Calculated properties

Within HSE06, tetragonal Cs1 Rb3 Te2 (P-4m2, #115) is found to have a formation energy from the elements of -1.12 eV/atom.
10H-zinc sulphide (P6_3mc, #186) (+1.5% biaxial strain parallel to (11-20)) was studied in PBEsol, where its theoretical energy band gap equals 1.92 eV. Experiment gives unstrained ZnS (β, zincblende, F-43m) a band gap of 3.84 eV.
Within r2SCAN, tetragonal Ge1 P4 Sn1 Zn2 (I-4, #82) is found to have a formation energy from the elements of -0.27 eV/atom.
tetragonal Al2 Ti1 W2 (P4/mbm, #127) was studied in WC, where its near-Fermi-level density of states (DOS, window half-width ≈ 0.2 eV) equals 0.373 states/eV per atom.